C in place of O with additional H near the interface of amorphous SiO2 atop amorphous InGaZnO4 in model 2, 1.7 Å into the amorphous SiO2 from interface 1 by HISS (remark: one site in one model; one charge is only metastable; the same calculation in HSE06 missed its lab check) => (0/-1) charge transition level above the VBM of amorphous InGaZnO4 4.45 eV
O vacancy with 2 N in place of 2 O beside it near the interface of amorphous Al2O3 on amorphous InGaZnO4, 0.7 Å into the amorphous InGaZnO4 from interface 2 by HSE06 (remark: one site in one model; a metastable level; the glass itself may hold the carrier; the defect moves or rebonds away from this site; includes a wider rearrangement of the stack; this method missed its lab check) => (+2/+1) charge transition level above the VBM of amorphous InGaZnO4 1.77 eV, (+1/0) charge transition level above the VBM of amorphous InGaZnO4 1.97 eV